C$_{20}$H$_{13}$Br$_{2}$N in #2 by r²SCAN+D4 (remark: doubtful) => mean electron effective mass 5.37 m_e
Ba$_{2}$TlNbO$_{6}$ in #148, uniaxial [0001] strain of +1.6% by LDA => mean electron effective mass 0.34 m_e
Ba$_{2}$InGaO$_{5}$ in #8, +1% equibiaxial strain in (001) by mBJ => mean electron effective mass 0.44 m_e
Al$_{7}$P$_{2}$As$_{3}$Sb$_{2}$ in #160 by r2SCAN => mean electron effective mass 0.34 m_e
B$_{2}$AsSb in #160, same cell size and shape as B$_{2}$PSb by PBEsol => mean electron effective mass 0.30 m_e
C$_{30}$H$_{18}$ in #15, at 6 gigapascals by rVV10 => mean electron effective mass 0.79 m_e
C18H10Cl2O2Te2 in P-1 by r²SCAN+D3(BJ)-ATM => mean electron effective mass 3.08 m_e
C$_{26}$H$_{12}$Te$_{8}$ in #2 by mBEEF (remark: doubtful) => mean electron effective mass 2.19 m_e